Computed values

crystal; space group; system; method; result
Pt2RhNi; Cmmm, No. 65; -; r2SCAN; "EFG Vzz (Pt) -3.18 ×10²¹ V/m²; ηQ(Pt) 0.94"
PtRh3Ca2Ge4; P-4m2, No. 115; -; r2SCAN; "EFG Vzz (Pt) 9.31 ×10²¹ V/m²; ηQ(Pt) 0.00"
Tl2HgUBr6; P1; -; r²SCAN+U; "EFG Vzz (Hg) -2.36 ×10²¹ V/m²; ηQ(Hg) 0.47; Hg quadrupolar coupling constant CQ (absolute value) 22.1 MHz; maximum mercury nuclear quadrupole resonance (NQR) frequency 11.4 MHz"
IrLi2NaCl6; R3, No. 146; -; r2SCAN; "EFG Vzz (Ir) 0.35 ×10²¹ V/m²; ηQ(Ir) 0.00"
Au2Y2La; P4/mbm, No. 127; -; r2SCAN; "EFG Vzz (Au) -22.1 ×10²¹ V/m²; ηQ(Au) 0.33; Au quadrupolar coupling constant CQ (absolute value) 292 MHz; maximum gold nuclear quadrupole resonance (NQR) frequency 149 MHz"
Hg2Na2RbBr7; Imm2, No. 44; -; r²SCAN+rVV10; "EFG Vzz (Hg) 10.9 ×10²¹ V/m²; ηQ(Hg) 0.96; Hg quadrupolar coupling constant CQ (absolute value) 102 MHz; maximum mercury nuclear quadrupole resonance (NQR) frequency 58.2 MHz"
PtNb2Ta3; P4/mmm, No. 123; -; r2SCAN; "EFG Vzz (Pt) -24.6 ×10²¹ V/m²; ηQ(Pt) 0.00"
SnPtPdNi; P4/nmm, No. 129; -; r2SCAN; "EFG Vzz (Pt) -10.7 ×10²¹ V/m²; ηQ(Pt) 0.00"
OsCoCe; Imma, No. 74; -; r2SCAN; "EFG Vzz (Os) -23.9 ×10²¹ V/m²; ηQ(Os) 0.40"
AuNiHf4P2; Pm, No. 6; -; r2SCAN; "EFG Vzz (Au) 28.1 ×10²¹ V/m²; ηQ(Au) 0.96"
AuPtZr4; P4/mcc, No. 124; -; r2SCAN; "EFG Vzz (Au) 4.79 ×10²¹ V/m²; ηQ(Au) 0.00; Au quadrupolar coupling constant CQ (absolute value) 63.4 MHz; maximum gold nuclear quadrupole resonance (NQR) frequency 31.7 MHz"
AuScSnTe3; P21/m; -; r²SCAN+rVV10; "EFG Vzz (Au) 16.7 ×10²¹ V/m²; ηQ(Au) 0.66; Au quadrupolar coupling constant CQ (absolute value) 221 MHz; maximum gold nuclear quadrupole resonance (NQR) frequency 118 MHz"
OsSrF6; P-1, No. 2; -; r2SCAN; "EFG Vzz (Os) 35.3 ×10²¹ V/m²; ηQ(Os) 0.03"
Ni2Sr5Sb; I4/mcm, No. 140; 121Sb Mössbauer resonance; r2SCAN; EFG Vzz (Sb) 4.78 ×10²¹ V/m²
CaLaPd2Pt6B2; P6/mmm; -; r2SCAN; "EFG Vzz (Pt) -24.5 ×10²¹ V/m²; ηQ(Pt) 0.54; B quadrupolar coupling constant CQ (absolute value) 0.389 MHz; maximum boron nuclear quadrupole resonance (NQR) frequency 0.194 MHz"
IrFe8; I4/mmm, No. 139; -; r2SCAN; "EFG Vzz (Ir) 3.20 ×10²¹ V/m²; ηQ(Ir) 0.00; Ir quadrupolar coupling constant CQ (absolute value) 63.2 MHz; maximum iridium nuclear quadrupole resonance (NQR) frequency 31.6 MHz"
NiLa6As2; P-62m, No. 189; -; r²SCAN+rVV10; "EFG Vzz (Ni) 4.43 ×10²¹ V/m²; ηQ(Ni) 0.06; Ni quadrupolar coupling constant CQ (absolute value) 17.4 MHz; maximum nickel nuclear quadrupole resonance (NQR) frequency 8.69 MHz; EFG Vzz (As) -2.24 ×10²¹ V/m²; ηQ(As) 0.33"
Al4AuRuY2; Amm2, No. 38; -; r2SCAN; "EFG Vzz (Ru) -1.17 ×10²¹ V/m²; ηQ(Ru) 0.41; Ru quadrupolar coupling constant CQ (absolute value) 13.0 MHz; maximum ruthenium nuclear quadrupole resonance (NQR) frequency 3.77 MHz; EFG Vzz (Au) 19.9 ×10²¹ V/m²; ηQ(Au) 0.05"
In6AuSr2; P-3m1, No. 164; -; r2SCAN; "EFG Vzz (Au) -3.61 ×10²¹ V/m²; ηQ(Au) 0.00"
Au2Ag2Mg3; C2/m, No. 12; -; r2SCAN; "EFG Vzz (Au) -4.96 ×10²¹ V/m²; ηQ(Au) 0.20; Au quadrupolar coupling constant CQ (absolute value) 65.5 MHz; maximum gold nuclear quadrupole resonance (NQR) frequency 33.0 MHz"
GaAuTe3; P-1, No. 2; -; r²SCAN+rVV10; "EFG Vzz (Au) 23.4 ×10²¹ V/m²; ηQ(Au) 0.35; Au quadrupolar coupling constant CQ (absolute value) 310 MHz; maximum gold nuclear quadrupole resonance (NQR) frequency 158 MHz"
Pt2YGe2; C2/m, No. 12; -; r2SCAN; "EFG Vzz (Pt) 4.33 ×10²¹ V/m²; ηQ(Pt) 0.04"
GaPt2Mg; I4/mmm, No. 139; -; r2SCAN; "EFG Vzz (Pt) 15.5 ×10²¹ V/m²; ηQ(Pt) 0.00"
IrFe3; P63/mmc, No. 194; -; r2SCAN; "EFG Vzz (Ir) -4.36 ×10²¹ V/m²; ηQ(Ir) 0.79; Ir quadrupolar coupling constant CQ (absolute value) 86.1 MHz; maximum iridium nuclear quadrupole resonance (NQR) frequency 47.3 MHz"